First-principles data

| crystal | symmetry | case | method | remark | ΔE_sub [eV] |
|---|---|---|---|---|---|
| Ca₅Cu₂Cd | Fmmm | La_Ca (9-fold site), 1 out of 20 | TM | doubtful: it includes the strain energy of another functional's geometry | 0.11 |
| WMoS₂Te₂ | Pm | Sb_Te (site 2 of 4), 1 out of 8 | rev-vdW-DF2 | doubtful: it includes the strain energy of another functional's geometry | 1.05 |
| Ti₅RhPd₄ | P4/mmm | Hf_Ti (site 3 of 3), 1 out of 20 | r2SCAN-L | doubtful: it includes the strain energy of another functional's geometry | 0.02 |
| TiW₆ | R3̄m | Sc_Ti, 1 out of 4 | SevenNet-0 (machine-learned potential) | - | 0.93 |
| Ba₂SrS₃ | P3̄m1 | Y_Ba, 1 out of 18 | vdW-DF2 | doubtful: it includes the strain energy of another functional's geometry | 0.95 |
| Sc2CuSe | P21/m | Te substituting for Se, 1 in 8 | r²SCAN | - | 1.49 |
| Cu2GeS3 | Imm2 | N substituting for S (next to 3 Cu and 1 Ge), 1 in 15 | GGA-PBEsol | - | 1.73 |
| Ba₃ZrRu₂O₉ | P6₃/mmc | W_Ru, 1 out of 4 | GGA-PBEsol | - | -4.04 |
| cobalt metal (Co) | Fm3̄m | W_Co, 1 out of 27 | r2SCAN+rVV10 | - | 1.43 |
| AgGaP₂Se₆ | P3̄1c | Ge_Ga, 1 out of 4 | LDA | doubtful: it includes the strain energy of another functional's geometry | 0.88 |
| In₆Ga₂As₅Sb₃ | Pm | Te_As (site 3 of 5), 1 out of 10 | HSE06 | - | 0.40 |
| rock-salt lead monoselenide | Fm3̄m | Ni_Pb, 1 out of 16 | mBEEF | doubtful: it includes the strain energy of another functional's geometry | 1.28 |
| MoCu3Se4 | P-43m | P substituting for Se, 1 in 16 | LDA | doubtful: it includes the strain energy of another functional's geometry | -0.22 |
| Sb₂AsS₂ | C2/m | Mo_Sb (3-fold site), 1 out of 12 | vdW-DF-cx | doubtful: it includes the strain energy of another functional's geometry | 1.64 |
| dihafnium sulfide (Hf₂S) | P6₃/mmc | I_S, 1 out of 8 | GGA-PBEsol | - | 3.57 |
| tantalum tetratelluride (TaTe₄) | C2/c | Ni_Ta, 1 out of 6 | OFR2 | doubtful: it includes the strain energy of another functional's geometry | 2.01 |
| Hf₄C₂SbAs | P6̄m2 | Ti_Hf (site 1 of 2), 1 out of 16 | rev-vdW-DF2 | doubtful: it includes the strain energy of another functional's geometry | 0.29 |
| V₃MnIr₄ | Cmmm | Cu_Ir (site 2 of 2), 1 out of 16 | r2SCAN+rVV10 | doubtful: it includes the strain energy of another functional's geometry | 1.21 |
| PdNi₃GeSi₃ | R3 | Zn_Pd, 1 out of 4 | r²SCAN | - | 2.10 |
| sulphotsumoite (Bi₃Te₂S) | - | Si_Bi (next to 3 Bi), 1 out of 18 | PET-OMat-S+D3(BJ) (machine-learned potential) | - | 1.05 |
| La₆Ir₂CoAu | R3 | Ag_Ir (next to 1 Au and 6 La), 1 out of 6 | HSE06 | - | 1.58 |
| RuNiCu2Al4 | Amm2 | Zn substituting for Al (site 1 of 2), 1 in 16 | optB88-vdW | doubtful: it includes the strain energy of another functional's geometry | 0.61 |
| CaAu₆Zn₆ | C2/m | Ag_Zn (site 2 of 2), 1 out of 12 | PET-OMat-S (machine-learned potential) | - | 0.36 |
| Ag₂ZnAlF₇ weberite | - | Cd_Ag (8-fold site), 1 out of 8 | GGA-PBEsol | - | -0.78 |